Computed values

VWCN (P3m1) by PBEsol+DMFT -> maximum PM-phase persistent d-shell moment 0.098 μB, maximum equal-time d-shell moment 1.729 μB, quasiparticle mass enhancement 1/Z 1.180